DFT results

| Formula | Space group | System | Functional | Remark | Calculated band-gap energy [eV] | experimental value |
|---|---|---|---|---|---|---|
| Gd2B3C2 | Cmmm | -0.75% uniaxial strain along [001] | HSEsol | - | 0.00 | - |
| Ga4SeS3 | Pm, no. 6 | - | evGW0@r²SCAN | - | 2.70 | - |
| PdO2F2 | P-1, no. 2 | +0.8% equibiaxial strain in (100) | r²SCAN+D3(BJ) | - | 1.13 | - |
| Sc5GaTe4 | I4/m, no. 87 | pressurized to 2 GPa | HSE06 | - | 0.00 | - |
| Mn8Sn | I4/mmm, no. 139 | - | r²SCAN+SOC | - | 0.00 | - |
| Tl6WO12 | R-3, no. 148 | +4.5% [11-20]/[0001] shear strain | GLLB-SC | - | 1.09 | - |
| Sc2ZrAs3 | I4/mmm, no. 139 | using the Sc2TiAs3 cell parameters | LDA | - | 0.00 | - |
| GaYN2 | P-3m1, no. 164 | - | HSE06+D3 | - | 2.30 | - |
| VRuCoNi | Pmmm, no. 47 | - | r2SCAN | doubtful | 0.00 | - |
| Fe2Ru4InGa | P4/mmm | - | r2SCAN | - | 0.00 | - |
| Ba3Al2Se6 | I4/mmm, no. 139 | - | HSE06 | - | 0.00 | - |
| C2N2S3 | Pnma, no. 62 | pressurized to 4 GPa | rev-vdW-DF2 | - | 2.19 | - |
| Pb4H6Cl10Si4 | P-1, no. 2 | ε_[100] = -2.4%, uniaxial | LDA | - | 2.34 | - |
| MoGe2 | P6222, no. 180 | (0001) biaxial strain, ε∥ = +1.5%, ε⊥ = 0 | r²SCAN+D3(BJ)-ATM | - | 0.00 | unstrained MoGe2 (phase not stated): band gap 0 eV (metallic, no gap) |
| Ba2NiAs2 | I4/mmm, no. 139 | - | mTASK | - | 0.39 | - |
| Ti2SnSe6 | C2/m, no. 12 | - | HSE06 | - | 0.53 | - |